{"compound": "In5NP2As2", "space_group": "R3m", "method": "PBE", "lattice constant a [Å]": 4.157, "lattice parameter c [Å]": 51.09, "theoretical density [g/cc]": 5.210, "average nearest-neighbor distance [Å]": 2.486, "shortest interatomic contact [Å]": 2.185}
{"compound": "VNbMo2O10", "space_group": "P4mm", "method": "PBE", "lattice constant a [Å]": 6.815, "lattice parameter c [Å]": 4.428}
{"compound": "WSeS", "system": "sheet", "method": "PBEsol", "lattice constant a [Å]": 3.207, "thickness between the outermost atoms [Å]": 3.243}
{"compound": "Ge3C", "space_group": "P3m1", "system": "Bi substituting for Ge (site 6 of 6), 1 in 24", "method": "PBEsol", "lattice constant a [Å]": 3.578, "lattice parameter c [Å]": 12.54, "mean dopant-site bond length (CN = 4) [Å]": 2.719, "volumetric strain based on volume per atom [%]": 1.387}
{"compound": "Ga4SnSiO10", "space_group": "Amm2", "system": "N substituting for O (site 2 of 6), 5% N", "method": "PBEsol", "lattice constant a [Å]": 10.00, "cell length b [Å]": 3.609, "lattice parameter c [Å]": 9.864, "mean dopant-site bond length (CN = 3) [Å]": 1.931, "volumetric strain based on volume per atom [%]": 1.274}
{"compound": "AlBSb2", "space_group": "R3m", "system": "Hg substituting for Al, 1 in 7", "method": "PBEsol", "lattice constant a [Å]": 3.974, "lattice parameter c [Å]": 20.59, "mean dopant-site bond length (CN = 4) [Å]": 2.687, "volumetric strain based on volume per atom [%]": 0.058}
{"compound": "silver orthovanadate", "space_group": "P-1", "system": "nitrogen substituting for oxygen (N_O) (3-fold site), 1 of 16 replaced", "method": "r2SCAN", "lattice constant a [Å]": 4.998, "cell length b [Å]": 5.608, "lattice parameter c [Å]": 9.433, "average distance from the dopant site to its nearest neighbor [Å]": 1.763, "volumetric strain based on volume per atom [%]": -0.802}
{"compound": "SnGe6Si3", "space_group": "R3m", "method": "r2SCAN", "lattice constant a [Å]": 4.022, "lattice parameter c [Å]": 49.44}